First-principles data

[r2SCAN] CN₃Zr₄ (P1̄, #2): lattice constant a = 3.270 Å, lattice constant b = 7.300 Å, lattice constant c = 8.634 Å
[r2SCAN] Pb2SnSe3 (P2/m), S substituting for Se (site 3 of 4), 1 in 12 (remark: doubtful: the cells may differ in a second way, such as a distortion that only some of them made, so their differences needn't come from the stated change): substitution energy = 0.0 eV
[r2SCAN] F₆Na₂Th (P321, #150), (101̄0) slab, film thickness 10.4 Å: electron affinity = 1.1 eV
[PET-OMAD-S (machine-learned potential)] Sb₈Te₃ (C2/m, #12), neutral native Sb interstitial, Sb-rich limit, 33-atom supercell (remark: doubtful: it includes the strain energy of another functional's geometry): defect formation energy = 1.5 eV
[r²SCAN+D3(BJ)] Zr3SSe4Te (P3m1), neutral Te vacancy, 36-atom cell: density of states within about 0.4 eV of the Fermi level = 0.299 states/eV per atom
[rev-vdW-DF2] STe₃W₂ (Pm, #6), 2D form, 2L (remark: doubtful): work function = 4.4 eV
[HSE06] CuMo₅Nb₆ (Immm, #71), (001) slab, film thickness 6.7 Å: density of states within about 0.2 eV of the Fermi level = 0.807 states/eV per atom
[r2SCAN] AgAu₂In₂ (Pmmn, #59), neutral vacancy on the Au sublattice (next to 2 Ag and 6 In), 30-atom supercell, elemental reference states: defect formation energy = 1.1 eV
[HSE06] InPtSr (Pnma, #62), (010) slab, film thickness 9.1 Å: work function = 3.1 eV
[HSE06] Se₈SiSn₃ (C222, #21): computed band gap = 0.9 eV
[PBEsol] WMoS3Se, As substituting for S (site 2 of 3) in a sheet, 5.56% As: computed widest gap near the Fermi level = 1.558 eV, computed gap between filled and empty levels = 0.000 eV
[PBEsol] Al₄AuLa₂Pt₃ (P4̄m2, #115), neutral vacancy on the Au sublattice, 40-atom supercell, elemental reference states: defect formation energy = 1.3 eV
[r²SCAN+D3(BJ)-ATM] MgPd₄Sn₂Sr (R3̄m, #166), (112̄0) slab, film thickness 4.5 Å (remark: doubtful): density of states within about 0.2 eV of the Fermi level = 0.466 states/eV per atom
[HSE06] hexagonal GaO₃Y (P6₃cm, #185), Mn substitutional on Ga, 1 of 6 replaced: substitution energy = -0.1 eV
[PBEsol] SnPtO4, neutral O vacancy (next to 2 Pt and 1 Sn) in a sheet, 36-atom cell (remark: doubtful): ionization potential = 7.1 eV
[HSE12s] AlB₄CrFe₂ (Pmmm, #47): density of states within about 0.4 eV of the Fermi level = 0.277 states/eV per atom, spin polarisation near the Fermi level = -32.02 %, largest spin moment on one atom = 2.565 μB